| compound | space group | system | method | remark | result |
|---|---|---|---|---|---|
| Ca2PdAu | Cmmm | - | HSEsol | - | calculated band gap 0.00 eV |
| AuCu5 | Cmmm | neutral Cu vacancy (site 2 of 3), 36-atom cell | r2SCAN | - | average outward displacement of the defect's nearest neighbors -0.024 Å; largest atomic shift in the host crystal 0.091 Å |
| Cd4 S5 Te1 Zn2 | P3m1 | neutral Cd-on-Zn antisite defect (CdZn) (next to 4 S), supercell size: 36 atoms, reference: pure elements | HSE06 | doubtful: it includes the strain energy of another functional's geometry | ΔE<sub>f</sub> 0.12 eV |
| Co2 Rb1 Se2 | I4/mmm | (1 0 1) surface plane, film thickness 3.7 Å | HSE06 | - | D(E) averaged from about 0.2 eV below to about 0.2 eV above E<sub>F</sub> 0.101 states/eV per atom; near-E<sub>F</sub> spin polarization -8.34 %; largest atomic spin magnetic moment 2.072 μ_B |
| C1 Nb1 Ti1 | R3m | (11-20) surface plane, film thickness 4.6 Å | optPBE-vdW | doubtful: the k-mesh, or the interpolation on it, may be too coarse | D(E) averaged from about 0.2 eV below to about 0.2 eV above E<sub>F</sub> 1.180 states/eV per atom |
| Al6 Cu3 Ir1 | P3m1 | - | OFR2 | - | calculated band gap 0.00 eV |
| C1 Cr2 Si2 Y2 | C2/m | Ge substitutional on Si (GeSi), substitution level 1/8 | r2SCAN | - | cell parameter a 10.55 Å; cell length b 3.727 Å; unit-cell parameter c 6.981 Å; average distance from the dopant site to its 4 nearest neighbors 2.496 Å; lattice volume change on a per-atom basis 0.425 % |
| Cr1 Mo2 W1 | P4/mmm | (1 1 0) surface plane, film thickness 8.7 Å | HSE06 | - | D(E) averaged from about 0.2 eV below to about 0.2 eV above E<sub>F</sub> 0.648 states/eV per atom |